Calculated properties

Task: estimate the RPBE//r2SCAN+rVV10 result for the etch step (*O)SnF3 + HF(g) + H2O(g) → *OH + H2O(g) + SnF4(g) (HF breaking the last Sn-O back bond, with H2O as the proton's relay; once the site has reacted with 2 HF; Sn in place of the reacting Si atom; the site also has a dative bond to *OH) on α-cristobalite SiO<sub>2</sub>(101) surface with 4.9 single silanols/nm² (1.63 nm² cell) (remark: r2SCAN+rVV10 missed its lab check on barriers; a barrierless path may exist; a higher saddle may lie on the way; a proton is already shared or passed in the adsorbed state; the saddle covers only a later part of the step).
Answer: activation energy E<sub>a</sub> with respect to the adsorbed reactant state 1.61 eV

Q: What does r2SCAN+rVV10 give for the reaction SiH2Cl* → SiHCl* + H* (decomposition of an adsorbed fragment; the group's H moves to a surface Si atom that is three or more bonds from its site, and its Si atom bonds to a surface Si atom that is two bonds from its site) at the two atoms of one dimer (Si-SiH2Cl and Si-Cl) on otherwise clean 2×1-reconstructed Si(001) under an in-plane strain of −1.5% (2.29 nm² cell) (remark: this method missed its lab check on barriers; a bare dimer is flat rather than buckled in some state; a spin crossing wasn't calculated; the reference surface relaxed to a lower form)?
A: The ΔE‡ is 0.96 eV and the activation energy for the back reaction is 1.48 eV.

Q: What does HSE06-D3(BJ)//r2SCAN+rVV10 with a CCSD(T) cluster correction give for the etch step (*Ge)GeH2Cl + HCl(g) → *GeH + GeH2Cl2(g) (HCl breaking the last Ge-Ge back bond) on Ge(111), with one H on each top Ge atom (1.25 nm² cell) (remark: r2SCAN+rVV10 missed its lab check on barriers)?
A: The activation energy E<sub>a</sub> with respect to the adsorbed reactant state is 2.01 eV, the TS energy relative to isolated reactants is 1.79 eV and the energy barrier for the back reaction from the adsorbed product complex is 1.98 eV.